Calculated properties

Compound & Symmetry & System & Functional & Remark & Result \\
\hline
cubic intermetallic RuPdZnGa & F-43m & - & PBEsol & - & density of states within about 0.4 eV of the Fermi energy 0.361 states/eV per atom \\
hexagonal intermetallic EuHgPb & P63mc & (10-10) facet, d_slab = 4.3 Å & HSE06 & doubtful & WF 3.59 eV \\
monoclinic intermetallic Ti3Bi & C2/c & - & HSE06 & - & density of states within about 0.4 eV of the Fermi energy 0.676 states/eV per atom \\
monoclinic K4Pd2TeSe3 & Cm & - & r2SCAN & doubtful & hole effective mass (harmonic mean over directions) 1.561 m0 \\
Sc4As2SeS & P2/m & Cl substituting for S, 1 in 4 & r2SCAN+SOC & doubtful: it includes the strain energy of another functional's geometry & substitution energy E_sub 1.25 eV \\
HgGa4Sb4Te & R3m & As substituting for Sb (site 3 of 4), 1 in 16 & rVV10 & doubtful: it includes the strain energy of another functional's geometry & substitution energy E_sub -0.14 eV \\
Ba2LaRuO6 & R-3 & N substituting for O, 1 in 18 & HSE06 & not the ground state; doubtful: it includes the strain energy of another functional's geometry & substitution energy E_sub 4.30 eV \\
tetragonal CaMgSb (calcium magnesium antimonide) & I4/mmm & - & HSE06 & - & density of states within about 0.4 eV of the Fermi energy 0.156 states/eV per atom \\
In2Sn2BiSb & P-4m2 & - & r2SCAN & - & density ρ 6.697 g cm⁻³; nearest-neighbor distance averaged over all atoms 3.164 Å; mean interatomic distance between bismuth and its 4 nearest neighbouring atoms 3.227 Å; mean interatomic distance between antimony and its 4 nearest neighbouring atoms 3.132 Å \\
Ag2CdGeSe3Te & Cm & - & PET-OMAD-S (machine-learned potential) & - & isotropic shear modulus μ (Hill approximation) 14.15 GPa; E_Hill 38.72 GPa; Poisson's ratio (Voigt–Reuss–Hill average) 0.368; polycrystalline longitudinal elastic wave velocity v_l 3.393 km s⁻¹; transverse sound velocity v_t of the polycrystalline aggregate 1.550 km s⁻¹; θ_D from elastic constants 173.4 K \\
tetragonal LaRuCoB2 (lanthanum ruthenium cobalt boride) & I-4m2 & (100) facet, d_slab = 5.6 Å & r2SCAN+rVV10 & - & surface energy γ 2.55 J/m² \\
trigonal Li2ThBr6 (lithium thorium bromide) & P-31m & - & r2SCAN+D3(BJ) & - & volume 29.4 Å³ per atom \\
β-Nb2C & P-31m & Mn substituting for Nb, 1 in 18 & r2SCAN & - & length of lattice vector a 5.405 Å; c 4.935 Å; ⟨d_NN⟩ (dopant site, 3-fold coordination) 2.107 Å; per-atom volume change ΔV/V_0 -1.164 % \\
orthorhombic NbFe4B2 (niobium iron boride) & Cmmm & (100) facet, d_slab = 8.4 Å & r2SCAN & doubtful: it includes the strain energy of another functional's geometry & surface energy γ 2.01 J/m² \\
tetragonal Ba5O4 (barium oxide) & I4/m & (100) facet, d_slab = 8.7 Å & HSE06 & - & WF 2.03 eV \\
trigonal BaInSnH (barium indium tin hydride) & P3m1 & Si_In, 1 in every 9 substituted & optB88-vdW & doubtful: it includes the strain energy of another functional's geometry & substitution energy E_sub 0.61 eV \\
tetragonal Sr2MnS2F2 & P-4m2 & - & r2SCAN & - & length of lattice vector a 3.923 Å; c 8.891 Å \\
Nb2AlC MAX phase & P63/mmc & Pt_Nb, 1 in every 16 substituted & PBEsol & - & density of states within about 0.4 eV of the Fermi energy 0.388 states/eV per atom \\
PtCu3 & I4/mmm & (100) surface, 3.7 Å film & PET-OMat-S (machine-learned potential) & - & surface energy γ 1.72 J/m² \\
orthorhombic intermetallic TaPd2 & Immm & Bi_Ta, 1 in every 9 substituted & r2SCAN & - & substitution energy E_sub 1.81 eV \\
orthorhombic intermetallic Ti3Co5 & Pbam & H_i^×, supercell size: 32 atoms & PBEsol & doubtful: two programs disagree under PBEsol & total magnetic moment per cell 0.000 μ_B \\
tetragonal Ti4PdS8 (titanium palladium sulfide) & I-4m2 & - & HSE06 & - & calculated VBM–CBM gap 0.18 eV \\
rhombohedral Sc2InSe (scandium indium selenide) & R-3m & Ga_In, 1 in every 7 substituted & r2SCAN & - & length of lattice vector a 3.710 Å; c 22.33 Å; ⟨d_NN⟩ (dopant site, 6-fold coordination) 2.872 Å; per-atom volume change ΔV/V_0 -0.976 % \\
monoclinic intermetallic CaY3Bi4 & P2/c & (010) facet, d_slab = 8.8 Å & HSE06 & - & calculated VBM–CBM gap 0.00 eV \\
hexagonal intermetallic Y3Rh2Au3 & P-62m & - & r2SCAN & - & density of states within about 0.2 eV of the Fermi energy 0.440 states/eV per atom \\
orthorhombic BiInSe3 (bismuth indium selenide) & Pnma & - & PBEsol & - & volume 27.0 Å³ per atom \\
monoclinic BaYBSe4 & P21/m & I_Se (site 1 of 3), 1 in every 16 substituted & mBEEF & - & total magnetic moment per cell 0.999 μ_B; maximum local spin moment 0.240 μ_B \\
rhombohedral Pb2STe & R3m & (11-20) facet, d_slab = 8.5 Å & r2SCAN+rVV10+SOC & - & electron affinity 3.63 eV \\
InGa5Te4S2 & Cm & sheet, 1 layer & r2SCAN+D3(BJ) & doubtful & electron affinity 3.70 eV \\
trigonal intermetallic Mg4Rh2Ag3 & P-3m1 & - & HSE06 & - & calculated VBM–CBM gap 0.00 eV \\
monoclinic GdBiO4 (gadolinium bismuth oxide) & P21/c & (001) facet, d_slab = 3.9 Å & HSE06 & - & calculated VBM–CBM gap 1.68 eV \\
tetragonal intermetallic V4MoRh5 & P4/mmm & - & HSE06 & - & elastic modulus C33 443.3 GPa; elastic modulus C44 116.1 GPa; Poisson's ratio (Voigt–Reuss–Hill average) 0.329 \\